At the r²SCAN level, a Pd$_{4}$Cu$_{3}$(110) slab (space group #12) shows an electron work function of 4.78 eV. At the r²SCAN level, the (310) surface of Cu4AuAl (space group C2/m) shows an electron work function of 4.89 eV. At the r²SCAN level, a TbOsB$_{2}$(011) slab (space group #62) shows an electron work function of 2.37 eV. At the r2SCAN+rVV10 level, a Pt$_{2}$ZnGa(110) slab (space group #225) shows an electron work function of 5.04 eV. According to r²SCAN, a Ru$_{2}$GeP(001) slab (space group #11) has an electron work function of 4.82 eV. At the r2SCAN+rVV10 level, a Ba$_{2}$Bi$_{3}$(112) slab (space group #71) shows an electron work function of 3.18 eV. At the r²SCAN level, the (211) surface of CaPd8 (space group I4/mmm) shows an electron work function of 4.21 eV. At the r²SCAN level, a WFeB(103) slab (space group #62) shows an electron work function of 4.54 eV. At the r²SCAN level, a Hf$_{9}$Re$_{4}$As(11$\bar{2}$0) slab (space group #194) shows an electron work function of 3.35 eV. At the r²SCAN level, a ScHf$_{5}$(30$\bar{3}$1) slab (space group #189) shows an electron work function of 3.31 eV. According to r²SCAN, a Ba$_{5}$GeBr$_{5}$(001) slab (space group #12) has an electron work function of 2.14 eV. At the r²SCAN level, a HfTi$_{5}$C$_{3}$(010) slab (space group #12) shows an electron work function of 3.48 eV. At the r2SCAN+rVV10 level, the (40-3) surface of Nb2PdTe6 (space group C2/m) shows an electron work function of 4.95 eV. According to r²SCAN, a HfTa$_{3}$C$_{4}$(01$\bar{1}$8) slab (space group #166) has an electron work function of 3.42 eV. According to GGA-PBEsol, a CaAuP(10$\bar{1}$1) slab (space group #194) has an electron work function of 2.87 eV. According to r²SCAN, a C15 HfW$_{2}$(311) slab (space group #227) has an electron work function of 4.03 eV. At the r2SCAN+rVV10 level, the (101) surface of Cu2GeSe4 (space group I-42m) shows an electron work function of 5.65 eV. At the GGA-PBEsol level, a HfTiAl(11$\bar{2}$4) slab (space group #194) shows an electron work function of 3.87 eV. At the r²SCAN level, a Ba$_{6}$Sr$_{2}$Ni(110) slab (space group #225) shows an electron work function of 2.39 eV. At the r²SCAN level, a Fe$_{2}$NiB(111) slab (space group #62) shows an electron work function of 4.15 eV. According to r²SCAN, a Sc$_{3}$ZnC(310) slab (space group #221) has an electron work function of 3.18 eV. At the r²SCAN level, a L12 ScAl$_{3}$(111) slab shows an electron work function of 4.37 eV. According to r2SCAN+rVV10, a ZrNi$_{2}$Al$_{5}$(116) slab (space group #139) (nonmagnetic calculation) has an electron work function of 4.27 eV. At the r²SCAN level, a Nb$_{3}$Rh$_{7}$(11$\bar{2}$) slab (space group #12) shows an electron work function of 4.84 eV.